Simulation summary

formula & space group & case & functional & remark & E_form [eV] \\
\hline
GeBiSbTe4 & - & neutral Te-site vacancy (V_{Te}) (next to 3 Bi) in a sheet, pure-element reservoirs, 28-atom supercell & PET-OMat-S (machine-learned potential) & - & 1.29 \\
Ti3S5Se & - & neutral Ti vacancy (next to 5 S and 1 Se) in a sheet, 27-atom cell, from the pure elements & PET-OMat-S (machine-learned potential) & - & 5.70 \\
ordered InGa0.5Al0.5O3 & Cm & neutral Al-on-In antisite (Al_{In}) (4-fold site), pure-element reservoirs, 30-atom supercell & PBEsol & doubtful: it includes the strain energy of another functional's geometry & -3.91 \\
Hf8C5 & R-3m & neutral Hf-site vacancy (V_{Hf}) (4-fold site), carbon-rich, 26 atoms/cell & PBEsol & - & 5.16 \\
Ti3HfCN3 & R3m & neutral Hf vacancy, under +4.5% of biaxial strain in the (0001) plane, 32-atom cell, from the pure elements & PET-OMat-S (machine-learned potential) & - & 3.49 \\
shandite-type Rh3Pb2Se2 & - & neutral Se-site vacancy (V_{Se}), pure-element reservoirs, 28-atom supercell & PBEsol & - & 2.54 \\
defect pyrochlore NaSbO3 & - & neutral Sb interstitial (Sb_{i}), pure-element reservoirs, 40-atom supercell & PBE & - & 2.73 \\
ordered Cd0.5Zn0.5S0.2Te0.8 & P1 & neutral Cd-site vacancy (V_{Cd}) (site 4 of 5), pure-element reservoirs, 40-atom supercell & LDA & - & 1.97 \\